r2SCAN run on a-In–Ga–Zn–O with cation ratio In:Ga:Zn = 5:1:6, In atom (bonded to 5 O; to 6 O without the defect; 3.68 Å from the defect) at an O vacancy (charge +2; the missing O was bonded to 1 In, 1 Ga and 1 Zn; nearest metals Zn at 2.4 Å, Ga at 2.7 Å, In at 2.8 Å, Zn at 3.2 Å and Zn at 3.3 Å) (remark: not checked against measurements; a learned potential made the glass; without the cell's charged background, about 0.2 eV higher per unit of positive charge; with the core hole its sign may differ) finished: In 1s BE shift (initial state only) vs. mean In BE of the defect-free film = 0.08 eV, initial-state In 1s core-level shift (CLS) from the same atom's binding energy in the pristine structure = -0.24 eV
r2SCAN run on ruthenium at the coincidence-lattice interface of copper (111) with the (0001) face of β-phase Si3N4, substituting on the most open Cu site, one solute atom per 0.50 nm², matched at 9:1 surface cells, rotated by 0°, Si3N4 strained by -0.3% and -0.3% (remark: not checked against measurements; an idealized interface, with no sites tried inside the Si3N4) finished: segregation energy relative to a substitutional site in bulk Cu (negative = favorable segregation) = 0.37 eV
ωB97X-D3(BJ) run on gaseous SF3⁻, singlet, anion of: sulfur trifluoride finished: Hirshfeld charge of the sulfur atom = -0.04 e, least positive fluorine partial atomic charge (Hirshfeld) = -0.38 e, highest Hirshfeld charge on any F atom = -0.20 e
optB88-vdW//rev-vdW-DF2 run on elementary step CH2CH* + * → C2H2* + H* on Mo(111) (remark: the same calculation in rev-vdW-DF2 missed its lab check) finished: activation energy from the adsorbed reactant = 0.41 eV
PBE0-D3(BJ)/SMD//B3LYP-D4 run on rupture of the Si–N linkage of Si(NH2)2F-NHSiH3, a molecular model of silicon nitride, by HF together with H3PO4 in aqueous medium, 3 further explicit waters, etchant at 1 mol/L, its parts already together, associative path (remark: this method missed its lab check) finished: ΔGRC relative to isolated reactants (T = 25 °C) = -8.2 kJ mol⁻¹, activation free energy from the separated reactants to the first transition state (Si–F bond formation) at 25 °C = 8.4 kJ mol⁻¹, G_rel of the 1st intermediate (adduct, T = 25 °C, referenced to separated reactants) = -60.5 kJ mol⁻¹, free energy of intermediate 2 (an adduct) with respect to the isolated reactants at 25 °C = -73.6 kJ mol⁻¹, free energy of the Si–O bond-forming transition state TS3 relative to the isolated reactants at 25 °C = -40.7 kJ mol⁻¹, ΔG(separated reactants → adduct IM3) at 25 °C = -80.6 kJ mol⁻¹
transition-state theory on r2SCAN+rVV10 run on otherwise H-terminated Si(001)-(2×1), reaction Si2H6(g) → SiH3* + SiH3* (dissociative adsorption; SiH3 goes to the As atom and SiH3 to the Si atom) at the two atoms of one dimer (bare Si and bare As), 2.36 nm² cell (remark: this method missed its lab check on barriers) finished: log₁₀ of the rate of crossing the barrier from the gas, per free site, in s⁻¹, at p = 1 Torr and T = 400 °C = 1.3, log₁₀ of the rate of crossing the barrier from the gas, per free site, in s⁻¹, at p = 1 Torr and T = 600 °C = 1.6, log₁₀ of the rate of crossing the barrier from the gas, per free site, in s⁻¹, at p = 1 Torr and T = 800 °C = 1.9, log₁₀ of the rate of crossing the barrier from the gas, per free site, in s⁻¹, at p = 1 Torr and T = 1000 °C = 2.1, log k (base 10, s⁻¹) referenced to the adsorbed state, T = 400 °C = 9.3, log k (base 10, s⁻¹) referenced to the adsorbed state, T = 600 °C = 10.1
r2SCAN run on HfO2 (Pca21), interstitial Br, in the lowest form on its migration path (remark: a rival form or path lies close; not checked against measurements) finished: ΔV_rel (q = +1, EF = EV) = 19.4 Å^3, relaxation volume in charge state +1 with the Fermi level at the conduction band minimum = 21.2 Å^3
ωB97M-V//r2SCAN+rVV10 run on amorphous Al2O3 with 7.2×10¹⁴ OH/cm², Mo(CO)6 adsorbed on a full inhibitor layer of CF3COOH (bound by CF3COOH + OH* → C2O2F3* + H2O; 3.6 per nm²), less one molecule per cell,, 1.11 nm² cell (remark: not checked against measurements; one patch of a glass that a learned potential made; the slab has a lower form) finished: ΔE_ads for the molecularly adsorbed state (negative = stable) = -1.12 eV
r2SCAN+rVV10 on rescaled rev-vdW-DF2 geometries run on interstitial oxygen just below the Al/Sc-terminated (111) surface of Al3Sc, the most weakly bound atom of an adsorbed layer of 10.3 O atoms/nm² (9 per cell), with the others left on the surface, most stable site up to 2.15 Å deep (remark: the same calculation in rev-vdW-DF2 missed its lab check on pure metals; the layer reconstructs the surface, and other reconstructions may be lower) finished: energy with respect to surface-adsorbed O = -0.38 eV
ωB97X-D3(BJ) run on gaseous NbCl5(CO)⁺, doublet, cation of: carbonylpentachloroniobium finished: Hirshfeld charge of the niobium atom = 0.74 e, least positive chlorine partial atomic charge (Hirshfeld) = -0.01 e, highest Hirshfeld charge on any Cl atom = 0.06 e, Hirshfeld charge on the CO ligand = 0.16 e, integrated spin density on the Nb atom (Hirshfeld partitioning) = 0.01, lowest Hirshfeld spin population on a single Cl atom = 0.00
r2SCAN+rVV10 run on AlN(0001) with θ(NH2) = 0.75 and θ(NH3) = 0.25 per top-layer Al atom, reaction MoCl5 → MoCl4(NH)* + Cl* (in which its Mo-Cl bond parts, with what it took from the surface in brackets), 1.00 nm² cell (remark: this method missed its lab check on barriers; other bonds change too; the polar slab has an unscreened field) finished: ETS − E(separated reactants) = 0.22 eV
harmonic transition-state theory on optB88-vdW//rev-vdW-DF2 run on the reaction cyclo[CH(SiCl)CHCHCHCH]* → cyclo[CH(Si)CHCHCHCH]* + Cl* on Si-terminated ZrSi2(021) (axes c < a < b) (remark: the same calculation in rev-vdW-DF2 missed its lab check on barriers) finished: log₁₀ of the forward rate constant kf (s⁻¹) at 200 °C = 10.5, log₁₀ of the forward rate constant kf (s⁻¹) at 300 °C = 11.2, log₁₀ of the forward rate constant kf (s⁻¹) at 400 °C = 11.7, log10 of the site-normalized backward rate constant in s⁻¹ at unit coverages, 300 °C = 3.1
harmonic transition-state theory on optB88-vdW//rev-vdW-DF2 run on reaction Mo(Cp)* → Mo(cyclo[CCHCHCHCH])* + H* on Si-terminated Mo3Si(110) (remark: the same calculation in rev-vdW-DF2 missed its lab check on barriers) finished: log₁₀ of the forward rate constant kf (s⁻¹) at 200 °C = -4.5, log₁₀ of the forward rate constant kf (s⁻¹) at 300 °C = -1.6, log₁₀ of the forward rate constant kf (s⁻¹) at 400 °C = 0.4, log10 of the site-normalized backward rate constant in s⁻¹ at unit coverages, 300 °C = 4.2
HSE06 on r2SCAN+rVV10 geometries run on P21/c ZrO2 co-doped with 3.12% Y on the cation sublattice and 1.56% F on the anion sublattice, stress-free, one quasi-random Zr31YO63F cell (remark: not checked against measurements) finished: highest occupied level relative to that of the polar Pca2_1 phase, aligned at the anions = 0.00 eV, E_CBM − E_CBM(polar Pca21 phase), aligned at the anions = -0.28 eV
ωB97M-V//PBE0-D3(BJ) run on gas-phase reaction ReCp(CO)2(NMe3) → ReCp(CO)2 + NMe3 (remark: not checked against measurements) finished: DH_298 (bond dissociation enthalpy) = 176.3 kJ mol⁻¹, reaction free energy at 298 K and 1 bar = 121 kJ mol⁻¹, reaction free energy at 500 K and 1 bar = 82 kJ mol⁻¹, reaction free energy at 700 K and 1 bar = 44 kJ mol⁻¹
DD-PBE0 on HSE06 geometries run on low quartz (silica), hafnium-for-silicon substitution complexed with an oxygen-site vacancy, charge +1, spin 1/2, about C1 symmetry, nucleus: O with 1 Si at 1.63 Å and 1 Hf at 1.88 Å, 4.57 Å from the atom with the most spin (remark: this charge is never the stable one) finished: ¹⁷O hyperfine coupling (Axx + Ayy + Azz)/3 = -4.00 MHz, axial component of the ¹⁷O hyperfine tensor, (A∥ − A_iso)/2 = -2.22 MHz, oxygen-17 quadrupole coupling constant (QCC) = -3.00 MHz, Voronoi atomic spin population ρ = 0.013 electrons